Ca<sub>4</sub>PdPt<sub>3</sub>In<sub>2</sub> (space group P1); r2SCAN meta-GGA; heat of formation -0.9 eV atom⁻¹
Au<sub>2</sub>AgZn (space group P4/mmm); r²SCAN+D3(BJ); heat of formation -0.2 eV atom⁻¹
LiAlS<sub>2</sub> (space group I-42d); SCAN+rVV10; heat of formation -1.5 eV atom⁻¹
smirnite (Bi<sub>2</sub>TeO<sub>5</sub>); rVV10; heat of formation -1.3 eV atom⁻¹
Sc<sub>2</sub>VC<sub>2</sub> (space group C2/c); DFT (PBEsol); heat of formation -0.6 eV atom⁻¹
α-LiMgN (space group F-43m); DFT (PBEsol); heat of formation -0.7 eV atom⁻¹
YSc<sub>3</sub>Al<sub>4</sub> (space group Im-3m); DFT (PBEsol); heat of formation -0.4 eV atom⁻¹
CuGe<sub>3</sub>As<sub>4</sub> (space group Pmn2<sub>1</sub>); HSE06 hybrid DFT (remark: doubtful: it includes the strain energy of another functional's geometry); heat of formation 0.0 eV atom⁻¹